Computed values

crystal; space group; system; expt.; functional; remark; result
WMoP2Cl2; #156; neutral W monovacancy, 24-atom supercell, referenced to the pure elements; -; DFT-LDA; doubtful: it includes the strain energy of another functional's geometry; ΔEf 2.35 eV
AlSb; F-43m; (110) surface, 8.7 Å film; bulk AlSb (F-43m): smallest direct gap 2.22 eV (300 K, optical); r²SCAN; -; calculated minimum vertical band gap 1.578 eV
Mg6SbAs3; #8; -; -; GGA-PBE; -; "mean bond length at the Sb site for 7-fold coordination 2.921 Å; mean bond length at the As site for 7-fold coordination 2.815 Å"
TaNb3N4; #44; neutral Nb monovacancy (site 1 of 2), 32-atom supercell, referenced to the pure elements; -; PET-OMAD-S (machine-learned potential); -; ΔEf 1.51 eV
Sn2S3Se; P3m1; P substituting for Se (site 2 of 2), 16.7% P; -; LAK; doubtful: the moment doesn't fit the electron count, so bands are partly filled on this k-mesh; "net μ_spin per cell 0.750 μ_B; highest spin moment of any atom 0.143 μ_B"
GeSb2S4; #160; substitutional I on the S site (site 2 of 4), 1-in-16 replacement; -; PET-OMAD-S (machine-learned potential); doubtful: it includes the strain energy of another functional's geometry; ΔE_sub 0.27 eV
AlGa2As3; Cm; -; -; GFN1-xTB (tight binding); -; "Hill shear modulus 28.41 GPa; Young's modulus (Voigt–Reuss–Hill average) 73.38 GPa"
InGa4P3As2; #8; neutral Ga monovacancy (site 3 of 4), 30-atom supercell, referenced to the pure elements; -; PET-OMAD-S (machine-learned potential); -; ΔEf 3.25 eV